Simulation summary

* tetragonal BiO8Si2Ta (I-4m2, #119): TPSS theoretical smallest direct gap 1.758 eV
* hexagonal CGe (P6_3/mmc, #194), 2D form, 5-layer-thick film: HSE06 electron affinity χ 4.14 eV